Simulation summary

crystal	space group	system	experiment	functional	lowest Γ-point phonon frequency excluding acoustic modes (imaginary reported as negative) [cm^-1]	average ε_∞	long-wavelength index of refraction (isotropic average)	n_e − n_o
rock-salt ZnO	Fm-3m	+0.8% biaxial strain in the (001) plane	unstrained ZnO (P63mc): electronic permittivity = 3.7 (optical frequencies), refractive index = 2.02; unstrained ZnO (hexagonal, P63mc): size of the birefringence = 0.016 (at 589 nm)	DFT-PBEsol	207.0	5.449	2.334	-0.001